{"formula": "Ni6GeO8", "sg": "Fm-3m", "xc": "r2SCAN+U", "volume [Å³ per atom]": 9.7}
{"formula": "SrHfSnS5", "sg": "Imma", "xc": "r²SCAN", "volume [Å³ per atom]": 22.9}
{"formula": "HgMn4", "sg": "I4/m", "xc": "r²SCAN", "volume [Å³ per atom]": 16.1}
{"formula": "VBi2Te5", "sg": "Pm", "xc": "r2SCAN+rVV10", "volume [Å³ per atom]": 32.0}